Calculated properties

Cs2Li2RhO4 (space group Immm, #71); r²SCAN; maximum first-shell bond length around cesium 3.741 Å
FeNb2S6 (space group Cm), +1.6% uniaxial strain along [010], other dimensions held; r2SCAN+rVV10; theoretical bandgap 1.24 eV
RuNiCu5Al (space group Pmm2, #25), external pressure of 8 GPa; MACE-MPA-0 (machine-learned potential); mean atomic volume 11.8 Å³/atom
Ru3NiAl6 (space group Amm2, #38); r²SCAN; electronic density of states near the Fermi level (within about 0.2 eV) 0.353 states/eV per atom
Ni3Fe (space group I4/mmm, #139); PBEsol; longitudinal wave velocity of the polycrystalline aggregate 6.367 km s⁻¹; transverse elastic wave velocity in the polycrystal 3.445 km s⁻¹; ΘD (elastic) 521.1 K; vs observed: Ni3Fe (phase not stated): Debye temperature = 400 K (calorimetric, approximate value, specific heat)
ScNiGa (space group P-62m, #189); PBEsol+DMFT; largest screened d-shell local moment in the paramagnetic phase 0.048 μ_B; maximum equal-time d-shell moment 1.000 μ_B; mass enhancement m*/m 1.073
Ag2Pt2Ga (space group Immm, #71); r²SCAN; theoretical bandgap 0.00 eV
Ca3Al3Sn2NbO14 (space group P321, #150); MACE-MPA-0 (machine-learned potential) (remark: doubtful: the cell is unstable against strain in DFT); c44 35.24 GPa; isotropic Poisson ratio (VRH) 0.362; longitudinal wave velocity of the polycrystalline aggregate 5.647 km s⁻¹; transverse elastic wave velocity in the polycrystal 2.627 km s⁻¹; ΘD (elastic) 371.6 K
Cs2YScSe4 (space group P-3m1, #164); PBEsol; ΘD (elastic) 231.9 K
RbAlHf2O6 (space group P4/mmm); LDA; theoretical direct band gap 2.473 eV
Na3CrO8 (space group I-42m, #121); PBEsol; mean atomic volume 11.4 Å³/atom
TiCr5Tl2 (space group P-4m2, #115); r²SCAN; mean atomic volume 14.7 Å³/atom
Ca3Ga2O6 (space group R-3c, #167); SevenNet-0+D3(BJ) (machine-learned potential); softest optical mode frequency at q = 0 (negative if unstable) 48.67 cm-1
LaPdZn (space group Pnma); HSE06; mean atomic volume 21.9 Å³/atom
Y6O3N2 (space group C2/m, #12); PBEsol; E_f -2.35 eV/atom
Mg4CdZnS6 (space group P2/m, #10); SevenNet-l3i5 (machine-learned potential); polycrystalline shear modulus in the Voigt-Reuss-Hill approximation 27.50 GPa; Hill-averaged Young's modulus 73.28 GPa; isotropic Poisson ratio (VRH) 0.333; longitudinal wave velocity of the polycrystalline aggregate 5.566 km s⁻¹; transverse elastic wave velocity in the polycrystal 2.788 km s⁻¹; ΘD (elastic) 353.4 K